Simulation summary

Within r²SCAN, Zn impurity in NiAl (nickel monoaluminide) (Pm-3m, no. 221) (rich limits set by the pure elements or spontaneous vacancies, ignoring other compounds) (remark: this method missed its lab check; this route is in doubt) is found to have an equilibrium activation energy of diffusion by Ni vacancies, from its most stable site (Ni-rich) of 5.78 eV, an equilibrium activation energy of diffusion by Al vacancies, from its most stable site (Ni-rich) of 3.02 eV, an equilibrium activation energy of diffusion by Ni vacancies, from its most stable site (Al-rich) of 2.81 eV and an equilibrium activation energy of diffusion by Al vacancies, from its most stable site (Al-rich) of 4.29 eV.